[r²SCAN ΔSCF on r²SCAN+rVV10 geometries] clean W(110), surface W atom (bonded to 10 W, and to N of the adsorbate; 0.2 Å above the adsorbate-free surface's top heavy atom; one of 3 alike) beside intact adsorbed HfCp(NMe2)3, 0.88 nm⁻² coverage (remark: its lab check passed, but had no case like this): Fermi-referenced W 4f7/2 XPS binding energy calibrated to a single measured peak = 31.30 eV, tungsten 4f7/2 core-electron binding energy shift (ΔCEBE) from the same level in the substrate = -0.09 eV, W 4f7/2 BE shift from the substrate line (initial-state part only) = 0.08 eV, relaxation contribution to the W 4f7/2 chemical shift with respect to the substrate peak = -0.17 eV